Computed values

Zr4Pt2Pd2AlGa3 [Imm2] by r²SCAN -> formation energy -0.89 eV atom⁻¹
YAlGeO5 [Pbam] by BEEF-vdW (remark: doubtful: it includes the strain energy of another functional's geometry) -> formation energy -2.80 eV atom⁻¹
Rb4Li4SeSTe2 [I4mm] by PET-OMat-S (machine-learned potential) -> formation energy -1.11 eV atom⁻¹
Cd4ZnSTe2Se2 [C2] by GGA-PBEsol -> formation energy -0.49 eV atom⁻¹
ordered Hf0.25Zr0.75S2 [P2/m], isolated sheet, 1L nanosheet by HSE06+D3(BJ) (remark: doubtful: it includes the strain energy of another functional's geometry) -> formation energy -1.73 eV atom⁻¹
Cd2Zn4STe2Se3 [Cm] by MS0 (remark: doubtful: it includes the strain energy of another functional's geometry) -> formation energy -0.58 eV atom⁻¹
RuIr2Co [I4/mmm] by MACE-MPA-0 (machine-learned potential) -> formation energy 0.01 eV atom⁻¹
Cs2LiCrBr6 [P-3m1] by GGA-PBEsol -> formation energy -1.54 eV atom⁻¹
Cu2Ni3Pd2 [Cm] by MACE-MPA-0 (machine-learned potential) -> formation energy 0.02 eV atom⁻¹
Hf2ZrFe6Al3 [Immm] by GGA-PBEsol -> formation energy -0.38 eV atom⁻¹
Ni3CuAl2 [P4/mmm] by HSE (remark: doubtful: it includes the strain energy of another functional's geometry) -> formation energy -0.47 eV atom⁻¹
Tl2Pd3Se4 [Fmmm] by LDA (remark: doubtful: it includes the strain energy of another functional's geometry) -> formation energy -0.29 eV atom⁻¹
CoNi2InSb [P-6m2] by r²SCAN -> formation energy 0.01 eV atom⁻¹
ordered Sb2S1.5Te1.5 [P2/m] by rMS-RPBEl (remark: doubtful: it includes the strain energy of another functional's geometry) -> formation energy -0.07 eV atom⁻¹
Pb2Sb2O4ICl [Amm2] by LDA -> formation energy -1.34 eV atom⁻¹
Pt2Co5Al7 [P2/m] by r²SCAN -> formation energy -0.71 eV atom⁻¹
Pt6Ni5P [Immm] by HSE (remark: doubtful: it includes the strain energy of another functional's geometry) -> formation energy -0.36 eV atom⁻¹
AuAsTe [Pnma] by GGA-PBEsol -> formation energy 0.06 eV atom⁻¹
ZnPS3 [R-3] by r2SCAN+D3(BJ) -> formation energy -0.60 eV atom⁻¹
WMo4S4Se6 [Cm], isolated sheet, 1L nanosheet by rVV10 -> formation energy -0.63 eV atom⁻¹
Ga4Al3P7 [I-4m2] by N12 -> formation energy -0.47 eV atom⁻¹
Rb3KZn2SnPb [Pm] by PET-OMat-S (machine-learned potential) -> formation energy -0.15 eV atom⁻¹
Be2SnSiP4 [I-4] by LDA (remark: doubtful: it includes the strain energy of another functional's geometry) -> formation energy -0.30 eV atom⁻¹
AlBN2 [Pc] by LDA (remark: doubtful: it includes the strain energy of another functional's geometry) -> formation energy -1.61 eV atom⁻¹
Ca4Pd3AuAl4Ge4 [R3m] by PET-MAD-S 1.6 (machine-learned potential) -> formation energy -0.64 eV atom⁻¹
Cs2BaThS4 [P2/m] by MACE-MPA-0 (machine-learned potential) -> formation energy -1.77 eV atom⁻¹
MgZnSSe [Pm] by LDA -> formation energy -1.06 eV atom⁻¹
Rh2Co [P-3m1] by PET-OMat-S (machine-learned potential) -> formation energy 0.05 eV atom⁻¹
SrMgAg [P4/nmm] by r²SCAN -> formation energy -0.22 eV atom⁻¹
Ga8S8TeSe3 [Pmm2] by PET-OMat-S (machine-learned potential) -> formation energy -0.63 eV atom⁻¹
MnPdPt4 [C2/m] by HSE (remark: not the ground state; doubtful) -> formation energy -0.36 eV atom⁻¹
BaSrMg2In6 [C222] by LDA (remark: doubtful: it includes the strain energy of another functional's geometry) -> formation energy -0.40 eV atom⁻¹